Calculated properties

With hybrid DFT (HSE06), we obtain for S substituting for O paired with W substituting for Hf (S(O)–W(Hf)) in monoclinic hafnium dioxide (space group P21/c, #14) (charge 0, spin 1, on the O site with 3 Hf at a mean 2.08 Å, about C1 symmetry, nucleus: Hf with 7 O at 2.04 to 2.25 Å, 3.34 Å from the atom with the most spin) a N↑ − N↓ in the atom's Voronoi cell of 0.005 electrons and a d-orbital spin population in the atom's PAW sphere of 0.004 electrons.

Calculations on a vacancy of Ga next to interstitial H in zinc-blende GaP (space group F-43m) (charge -1, spin 1/2, about Cs symmetry, nucleus: Ga with 4 P at 2.35 to 2.38 Å, 2.35 Å from the atom with the most spin, mean of 2 alike) with r2SCAN on HSE06 geometries yield a N↑ − N↓ in the atom's Voronoi cell of 0.009 electrons.

With r2SCAN on HSE06 geometries, we obtain for Ru on a lattice site (Ru(C)) in carbon (space group Fd-3m, #227) (charge -1, spin 1/2, about C3v symmetry, nucleus: C with 4 C at 1.50 to 1.56 Å and 1 Ru at 2.47 Å, 2.47 Å from the atom with the most spin, mean of 3 alike) a N↑ − N↓ in the atom's Voronoi cell of 0.009 electrons.

Calculations on Ru substituting for Si (Ru(Si)) in 4H-silicon carbide (4H polytype, charge +1, spin 1/2, on the hexagonal site of Si, about C1 symmetry, nucleus: Si with 4 C at 1.88 to 1.91 Å, 3.11 Å from the atom with the most spin) with PBEsol on HSE06 geometries (remark: sensitive to the k-mesh) yield a N↑ − N↓ in the atom's Voronoi cell of 0.018 electrons.

With DD-PBE0 on HSE06 geometries, we obtain for Au on a lattice site paired with vanadium at an interstitial site in diamond cubic silicon (space group Fd-3m, #227) (charge +2, spin 1, about C2v symmetry, nucleus: Si with 4 Si at 2.35 to 2.41 Å and 1 V at 2.75 Å, 2.75 Å from the atom with the most spin) a N↑ − N↓ in the atom's Voronoi cell of 0.071 electrons.

With r2SCAN on HSE06 geometries, we obtain for B on Si's site next to N on O's site in HfSiO4 (space group I41/amd) (charge +3, spin 1/2, about C1 symmetry, nucleus: Hf with 8 O at 2.06 to 2.59 Å, 3.37 Å from the atom with the most spin) a N↑ − N↓ in the atom's Voronoi cell of 0.015 electrons.

Calculations on Au substituting for Sn (Au(Sn)) in tetragonal rutile stannic oxide (charge -1, spin 1, about D2h symmetry, nucleus: Sn with 6 O at 2.02 to 2.08 Å, 3.2 Å from the atom with the most spin, mean of 2 alike) with hybrid DFT (HSE06) (remark: the ground state is unsure) yield a N↑ − N↓ in the atom's Voronoi cell of 0.002 electrons, a s-projected spin magnetization within the atom's PAW sphere of -0.003 electrons, a PAW-sphere p spin population of the atom of 0.002 electrons, a d-orbital spin population in the atom's PAW sphere of 0.001 electrons and a Nf↑ − Nf↓ in the atom's PAW sphere of 0.001 electrons.

Calculations on Al substituting for Zr paired with La substituting for Zr (Al(Zr)–La(Zr)) in ordered Hf0.5Zr0.5O2 (space group Pc, #7) (polar orthorhombic phase, Hf and Zr in alternate (001) planes, charge -1, spin 1/2, about C1 symmetry, nucleus: Hf with 7 O at 2.05 to 2.21 Å, 2.21 Å from the atom with the most spin) with hybrid DFT (HSE06) (remark: this charge is never the stable one) yield a N↑ − N↓ in the atom's Voronoi cell of -0.013 electrons, a s-projected spin magnetization within the atom's PAW sphere of -0.001 electrons, a PAW-sphere p spin population of the atom of -0.001 electrons and a d-orbital spin population in the atom's PAW sphere of -0.013 electrons.